Q: What does r²SCAN give for the K3W2N5(121) surface [#80] (remark: may be polar)?
A: The surface energy per unit area is 0.85 J m⁻².

Task: estimate the r²SCAN result for the Mg5Ag3(101) surface [#140].
Answer: surface energy per unit area 0.93 J m⁻²

Task: estimate the LDA result for the Ti4AlC3(10-11) surface [#194].
Answer: surface energy per unit area 2.62 J m⁻²

Q: What does r²SCAN+rVV10 give for the PdPS(100) surface [#60]?
A: The surface energy per unit area is 0.24 J m⁻².

Task: estimate the r²SCAN+U result for the BaMn2Fe4O11(10-11) surface [#194] (remark: may be polar).
Answer: surface energy per unit area 1.27 J m⁻²

Task: estimate the r²SCAN result for the Cr3RhN(100) surface [#221] (NM calculation).
Answer: surface energy per unit area 2.51 J m⁻²

Task: estimate the rev-vdW-DF2 result for the BiAs(0001) surface [#160].
Answer: surface energy per unit area 0.45 J m⁻²

Task: estimate the r²SCAN result for the (100) surface of Sc6Pt5Ag [Immm].
Answer: surface energy per unit area 1.25 J m⁻²

Q: What does r²SCAN give for the stannite Cu2HgSnTe4(110) surface?
A: The surface energy per unit area is 0.34 J m⁻².

Task: estimate the r²SCAN result for the Y3PtAg2(103) surface [#123].
Answer: surface energy per unit area 1.05 J m⁻²

Q: What does r²SCAN give for the MoGa2(10-10) surface [#180]?
A: The surface energy per unit area is 1.32 J m⁻².

Task: estimate the r²SCAN result for the Ba2YPaO6(110) surface [#225].
Answer: surface energy per unit area 1.00 J m⁻²